Computed values

r2SCAN gives Hf2Ni2InBi (I-42d) a square of the largest thickness-shear coupling factor k of 0.3 %, a thin-film piezo coefficient e31f (max.) of 0.25 C/m² and a largest energy harvesting figure of merit e_31,f²/ε of 0.27 GPa.

r2SCAN predicts that rhombohedral Ga3O3(PO4) (R3m) has a square of the largest thickness-shear coupling factor k of 10.5 %, a thin-film piezo coefficient e31f (max.) of 0.92 C/m² and a largest energy harvesting figure of merit e_31,f²/ε of 9.7 GPa.

r2SCAN+U and HSE06 predicts that orthorhombic Na5MnO4 (Pmn21) has a square of the largest thickness-shear coupling factor k of 7.0 %, a thin-film piezo coefficient e31f (max.) of 0.36 C/m² and a largest energy harvesting figure of merit e_31,f²/ε of 1.9 GPa.

r2SCAN predicts that orthorhombic Ga4SnO7 (Pmn21) has a square of the largest thickness-shear coupling factor k of 6.5 %, a thin-film piezo coefficient e31f (max.) of 0.17 C/m² and a largest energy harvesting figure of merit e_31,f²/ε of 0.4 GPa.

r2SCAN+rVV10 and r2SCAN gives In2AlSb3 (I-4m2) a square of the largest thickness-shear coupling factor k of 0.2 %, a thin-film piezo coefficient e31f (max.) of 0.10 C/m² and a largest energy harvesting figure of merit e_31,f²/ε of 0.1 GPa.

r2SCAN and HSE06 gives BaLaCuO2(BO3) (P4bm) a square of the largest thickness-shear coupling factor k of 2.6 %, a thin-film piezo coefficient e31f (max.) of 0.35 C/m² and a largest energy harvesting figure of merit e_31,f²/ε of 0.7 GPa.

r2SCAN+rVV10 and r2SCAN gives hexagonal cadmium chloride hydroxide (P63mc) a square of the largest thickness-shear coupling factor k of 14.5 %, a thin-film piezo coefficient e31f (max.) of 0.71 C/m² and a largest energy harvesting figure of merit e_31,f²/ε of 7.1 GPa.

r2SCAN+rVV10 and r2SCAN predicts that hexagonal BaCuAs (P-6m2) has a square of the largest thickness-shear coupling factor k of 1.2 %, a thin-film piezo coefficient e31f (max.) of 0.39 C/m² and a largest energy harvesting figure of merit e_31,f²/ε of 0.88 GPa.

r2SCAN predicts that tetragonal CuMgRhF6 (P42nm) has a square of the largest thickness-shear coupling factor k of 5.6 %, a thin-film piezo coefficient e31f (max.) of 0.74 C/m² and a largest energy harvesting figure of merit e_31,f²/ε of 4.2 GPa.

r2SCAN predicts that rhombohedral Li8TaNb7O24 (R3) has a square of the largest thickness-shear coupling factor k of 48.3 %, a thin-film piezo coefficient e31f (max.) of 4.31 C/m² and a largest energy harvesting figure of merit e_31,f²/ε of 44.5 GPa.

r2SCAN predicts that 6H-zinc(II) sulfide has a square of the largest thickness-shear coupling factor k of 0.4 %, a thin-film piezo coefficient e31f (max.) of 0.15 C/m² and a largest energy harvesting figure of merit e_31,f²/ε of 0.3 GPa.

r2SCAN gives Zn2GeSe4 (I-42m) a square of the largest thickness-shear coupling factor k of 0.2 %, a thin-film piezo coefficient e31f (max.) of 0.10 C/m² and a largest energy harvesting figure of merit e_31,f²/ε of 0.11 GPa.

r2SCAN predicts that monoclinic MgBe2Se3 (Cc) has a square of the largest thickness-shear coupling factor k of 0.1 %, a thin-film piezo coefficient e31f (max.) of 0.08 C/m² and a largest energy harvesting figure of merit e_31,f²/ε of 0.1 GPa.

r2SCAN predicts that orthorhombic ZnInON (Pca21) has a square of the largest thickness-shear coupling factor k of 11.2 %, a thin-film piezo coefficient e31f (max.) of 1.39 C/m² and a largest energy harvesting figure of merit e_31,f²/ε of 14.5 GPa.

r2SCAN gives tetragonal MgBeSe2 (I-42d) a square of the largest thickness-shear coupling factor k of 0.4 %, a thin-film piezo coefficient e31f (max.) of 0.17 C/m² and a largest energy harvesting figure of merit e_31,f²/ε of 0.4 GPa.

r2SCAN+rVV10 and r2SCAN predicts that triclinic ZnIn2Te3S (P1) has a square of the largest thickness-shear coupling factor k of 1.3 %, a thin-film piezo coefficient e31f (max.) of 0.20 C/m² and a largest energy harvesting figure of merit e_31,f²/ε of 0.38 GPa.